Simulation summary

r2SCAN+rVV10 run on orthorhombic MgBa2P2 (Ibam, orthorhombic) finished: formation energy per atom = -1.21 eV per atom
r2SCAN+rVV10 run on Ag3TaTe2Se2 (Cmm2) finished: formation energy per atom = -0.33 eV per atom
r2SCAN+rVV10 run on chalcopyrite lithium aluminum telluride finished: formation energy per atom = -0.83 eV per atom
r2SCAN+rVV10 run on orthorhombic AgRb2Br3 (Pnma, orthorhombic) finished: formation energy per atom = -1.48 eV per atom